- lonsdaleite silicon, (10-10) plane strained biaxially by +1.5%: modified Tersoff (force field) elastic strain energy 6.004 meV/atom, mean in-plane normal stress in the tension-positive convention 3.114 GPa
- CaCdO2 (space group P4/mmm): PBEsol cell volume per atom 13 Å³ per atom